Simulation summary

## wurtzite-structure ZnO with 16.7% of its cation sites occupied by Ca, stress-free, Zn40Ca8O48 SQS supercell, one configuration
DFT-r2SCAN results
remark: not checked against measurements
static permittivity perpendicular to c (at fixed strain): 8.48
static permittivity along c (at fixed strain): 9.96

## amorphous oxide with a metal composition of In:Ga:Zn = 1:3:2, Ga atom (bonded to 4 O; to 5 O without the defect; 3.67 Å from the defect) at an O vacancy (charge 0; the missing O was bonded to 1 In, 1 Ga and 1 Zn; nearest metals Zn at 1.5 Å, Ga at 1.6 Å, In at 2.5 Å, Ga at 3.1 Å and Ga at 3.1 Å)
DFT-r2SCAN results
remark: such values missed their lab check; a learned potential made the glass
quadrupole coupling C_Q of ⁷¹Ga: -26.1 MHz
field-gradient asymmetry η: 0.30

## gas-phase reaction InCp + H2O → In(OH) + CpH
ωB97M(2)//PBE0-D3(BJ) results
remark: not checked against measurements
reaction enthalpy at 298 K: 73.4 kJ/mol

## the gas-phase reaction InEt3 → InEt2 + Et
PBE0-D3(BJ) results
remark: not checked against measurements
bond dissociation enthalpy at 298 K: 226.5 kJ/mol
reaction entropy at 298 K and 1 bar: 189 J/(mol K)

## clean TiO2 anatase (101), ordered monolayer of the thiol C18H38S (R-SH → RS* + H*, R = octadecyl, H* on a surface anion)
BEEF-vdW on rev-vdW-DF2 geometries results
remark: not checked against measurements; a small difference, which magnifies errors; at one density or more, not every molecule is bonded to the surface; at one density or more, protons moved, so the layer isn't quite the equation's product
reaction energy per added molecule (on going from 3.45 to 5.17 per nm², negative if favourable): -1.4 eV

## gaseous TeMe
ωB97M-V//PBE0-D3(BJ) results
remark: spin-orbit coupling is treated only roughly
ground-state spin multiplicity: 2

## rock-salt HfC (Fm-3m), r2SCAN structure
r²SCAN + Boltzmann transport with a constant mean free path results
remark: not checked against measurements
transverse orbital magnetoresistance Δρ/ρ (averaged over three axes, with field times mean free path at 100 T nm): 1.3 %
transverse orbital magnetoresistance Δρ/ρ (averaged over three axes, with field times mean free path at 1000 T nm): 57 %
longitudinal orbital magnetoresistance Δρ/ρ (averaged over three axes, with field times mean free path at 100 T nm): 0.10 %
longitudinal orbital magnetoresistance Δρ/ρ (averaged over three axes, with field times mean free path at 1000 T nm): 2.0 %

## non-crystalline InGaZnO4 formed by cooling at 3 kelvin per picosecond, O atom (bonded to 1 In, 1 Ga and 2 Zn; to 1 In, 1 Ga and 1 Zn without the defect; 3.69 Å from the defect) at an O vacancy holding one H (charge +1; as H on metal; the missing O was bonded to 1 In, 1 Ga and 2 Zn; nearest metals Zn at 1.7 Å, Zn at 1.8 Å, Ga at 2.1 Å, In at 3.0 Å and Zn at 3.2 Å)
DFT-r2SCAN results
remark: not checked against measurements; a learned potential made the glass; includes a lasting rearrangement of the glass; without the cell's charged background, about 0.2 eV higher per unit of positive charge; with the core hole its sign may differ
initial-state O 1s binding-energy shift (relative to its element's mean in the defect-free film): -0.42 eV
initial-state O 1s binding-energy shift (relative to the same atom without the defect): 0.10 eV

## the reaction Ti(CH3)2Cp2* → Ti(CH2)(CH3)Cp2* + H* on Al-terminated Al3Ti(110)
harmonic transition-state theory on RPBE//rev-vdW-DF2 results
remark: it probably has a faster way to split; the reactant is unbound in this method, so this means little
log10 of the forward rate constant in s⁻¹ (200 °C): -1.8
log10 of the forward rate constant in s⁻¹ (300 °C): 0.7
log10 of the forward rate constant in s⁻¹ (400 °C): 2.4

## 4H-SiC, titanium at an interstitial site (Ti_i)
r²SCAN with HSE06 band edges results
remark: a lower state may be missing
zero phonon line (hole capture at charge +1): 1.96 eV
relaxation energy (hole capture at charge +1): 0.38 eV
mean phonon energy (hole capture at charge +1): 91 meV
lower bound on the Huang Rhys factor (hole capture at charge +1): 4.2
classical barrier to nonradiative capture (hole capture at charge +1): 1.61 eV
emission width at 300 K (hole capture at charge +1): 0.45 eV

## α-cristobalite SiO2(101) with 4.9 single silanols per nm², etch step (*NH)(*O)2SiF + CH3F(g) → (*NH)(*O)SiF2 + *OCH3 (CH3F breaking the Si-O back bond; NH in place of one of the site's O neighbours), 1.63 nm² cell
transition-state theory on r²SCAN+rVV10 results
remark: this method missed its lab check on barriers
log10 of the rate of crossing the barrier in s⁻¹ (from the gas at 1 Torr, per free site, 25 °C): -46.8
log10 of the rate of crossing the barrier in s⁻¹ (from the gas at 1 Torr, per free site, 250 °C): -26.2
log10 of the rate of crossing the barrier in s⁻¹ (from the gas at 1 Torr, per free site, 600 °C): -15.0
log10 of the rate constant of crossing the barrier in s⁻¹ (from the adsorbed state, 25 °C): -43.7
log10 of the rate constant of crossing the barrier in s⁻¹ (from the adsorbed state, 250 °C): -20.3
log10 of the rate constant of crossing the barrier in s⁻¹ (from the adsorbed state, 600 °C): -7.7

## an isolated pair of neutral Cu and Hg atoms, lowest electronic state found, head-on collision, by centre-of-mass energy
scalar-relativistic LDA results
remark: not checked against measurements
distance of closest approach (at 1000 eV): 0.665 Å
distance of closest approach (at 3000 eV): 0.4899 Å

## Ti(HBr)NBr3 on the mixed nitrogen/titanium-terminated TiN (100) surface
rev-vdW-DF2 results
net Bader charge on the adsorbate: -1.24 e
work function change on adsorption (one adsorbate per 1.07 nm²): 1.17 eV
highest harmonic wavenumber of the adsorbate: 2426 cm-1

## gaseous Zn(OiPr)2
PBE0-D3(BJ) results
Zn-O distance (centre to ligand): 1.759 Å
intrinsic atomic orbital charge on the central Zn: 1.40 e
Bader charge on the central Zn: 1.21 e

## first transition state in the aqueous cleavage of the Si-Si bond of SiH2-SiH2 in the ring SiH2(SiH2)3 (a cluster model of amorphous silicon) by F⁻, 3 further explicit waters, etchant at 1 mol/L, associative path; at this point: Si-F forms
B3LYP-D4/C-PCM results
Si-Si distance (bond to the leaving group): 2.361 Å
magnitude of the imaginary frequency: 100 cm-1
Si-F distance (forming bond): 2.248 Å
angle between the forming bond and the bond to the leaving group: 89 degrees

## H2O* dissociation to OH* + H* over ε-TaN(10-11) with N termination
harmonic transition-state theory on rev-vdW-DF2 results
remark: this method missed its lab check on barriers
log10 of the forward rate constant in s⁻¹ (200 °C): 11.7
log10 of the forward rate constant in s⁻¹ (300 °C): 11.8
log10 of the forward rate constant in s⁻¹ (400 °C): 11.9
log10 of the backward rate constant in s⁻¹ (300 °C, per site at unit coverages): -4.1
log10 of the reaction probability per collision from the gas (300 °C): 0.0

## CH3CH adsorbed on Ni-terminated δ-Ni2Si(100) (axes b < a < c)
rev-vdW-DF2 results
shortest bond from adsorbate C to surface Si: 1.87 Å
shortest bond from adsorbate C to surface Ni: 2.02 Å
C-H bond length within the adsorbate: 1.10 Å
C-C bond length within the adsorbate: 1.51 Å

## reaction Ru(EtCp)(dmpd)* + H* → Ru(EtCp)* + Hdmpd* on Ru(10-11), Hdmpd: 2,4-dimethyl-1,3-pentadiene, dmpd: 2,4-dimethylpentadienyl
harmonic transition-state theory on RPBE//rev-vdW-DF2 results
remark: the path may rise further; only an estimate, as no saddle converged
log10 of the forward rate constant in s⁻¹ (200 °C, per site at unit coverages): 2.9
log10 of the forward rate constant in s⁻¹ (300 °C, per site at unit coverages): 4.6
log10 of the forward rate constant in s⁻¹ (400 °C, per site at unit coverages): 5.8
log10 of the backward rate constant in s⁻¹ (300 °C, per site at unit coverages): -18.5

## dimerized Si(100) (2×1) with a monolayer of H, one on each dimer atom, surface Si atom (bonded to H and 2 Si, and to C of the adsorbate; 0.1 Å above the adsorbate-free surface's top heavy atom) beside reacted CO2 (inserted into a surface Si-Si bond), adsorbate coverage of 0.85 per nm²
r²SCAN+rVV10 results
remark: other products may be lower
bond length Si-H: 1.49 Å
bond length Si-Si: 2.35 Å
bond length Si-C (to the adsorbate): 1.94 Å

## gas-phase reaction Sb(iPr)Cl2 → SbCl2 + iPr
a collision-limit estimate on ωB97M(2)//PBE0-D3(BJ) results
remark: not checked against measurements
log10 of an upper bound on the high-pressure rate constant in s⁻¹ (200 °C): -6.2
log10 of an upper bound on the high-pressure rate constant in s⁻¹ (300 °C): -1.7
log10 of an upper bound on the high-pressure rate constant in s⁻¹ (400 °C): 1.4

## gas-phase dissociative ionization e⁻ + n-Si4H10 → SiH3SiH2SiH2SiH2 + H⁺ + 2 e⁻, parent molecule: tetrasilane
PBE0-D3(BJ)//ωB97X-D3(BJ) results
remark: not checked against measurements
thermochemical threshold energy at 0 K: 17.19 eV

## amorphous oxide with a metal composition of In:Ga:Zn = 3:1:2, Ga atom (bonded to 4 O; 2.94 Å from the defect) at an O vacancy (charge 0; the missing O was bonded to 2 In and 1 Ga; nearest metals In at 1.5 Å, In at 1.6 Å, Ga at 2.9 Å, Ga at 3.1 Å and In at 3.4 Å)
DFT-r2SCAN results
remark: not checked against measurements; a learned potential made the glass; it may ionize in a larger cell; includes a lasting rearrangement of the glass; with the core hole its sign may differ
initial-state Ga 1s binding-energy shift (relative to its element's mean in the defect-free film): -0.17 eV
initial-state Ga 1s binding-energy shift (relative to the same atom without the defect): -0.19 eV

## gas-phase reaction Ca(MeCp)2 → Ca(MeCp) + MeCp
ωB97M(2)//PBE0-D3(BJ) results
remark: not checked against measurements
bond dissociation enthalpy at 298 K: 373.1 kJ/mol

## CO adsorbed on bare Ge(100), with buckled dimers (p(2×2)), coverage 0.78 per nm², intact
RPA+rSE@PBEsol//r²SCAN+rVV10 results
remark: this method missed its lab check; probably bound too strongly, as single excitations are large
adsorption energy (negative if bound): -0.46 eV